RPBE//rev-vdW-DF2 run on reaction Al(hfac)* → Al* + hfac* on Al-terminated θ-CuAl2(001) precovered with 8.2 F per nm², 1.83 nm² cell, hfac: hexafluoroacetylacetonate (remark: the surface itself rearranges; the layer rearranges into a lower form than its reference; an adsorbed state may be short-lived; the barrier may be too high, as the path starts above the reactants' lowest state; the layer rearranges into a higher form than its reference, and a lower one may exist; may include a further rebuilding of the surface) finished: reverse Ea relative to isolated adsorbed products = 1.48 eV